At the PET-MAD-S 1.6 (machine-learned potential) level, monoclinic ordered Zr0.5Ti0.5Te3 in Pm (remark: doubtful: it includes the strain energy of another functional's geometry) shows an energy of mixing from ZrTe3 and TiTe3 in the P21/m structure of 5.629 meV/atom.